Na3InP2O8 (No. 12) by r2SCAN meta-GGA => ε_s 12.3
Ca2SnPtO6 (No. 12) by DFT (PBEsol) => ε_s 13.0
RbLiBr2 (No. 71), external pressure of 1.5 GPa by r2SCAN+D3(BJ)-ATM => ε_s 5.5
Sc3In2N5 (No. 71) by DFT (PBEsol) (remark: doubtful) => ε_s 45.3